Calculations on interstitial carbon near the interfaces of SiO₂ with the two polar faces of 4H-SiC (model 3) (0.6 Å into the amorphous SiO2 from interface 2, the C face, (000-1), of 4H-SiC against SiO2, bonded to 1 C + 1 O at charge +2, bonded to 1 C + 1 H + 2 Si at charge -2) with HSE (remark: one site in one model; the defect moves or rebonds away from this site; this method missed its lab check) yield a C1̄3 A_iso for the atom with the most unpaired spin in the -1 charge state of 82.3 MHz.